Calculated properties

| compound | symmetry | system | method | computed band-gap energy [eV] |
|---|---|---|---|---|
| BaSn2O3 | C2/c | (110) surface, 10.0 Å film | HSE06 hybrid DFT | 1.86 |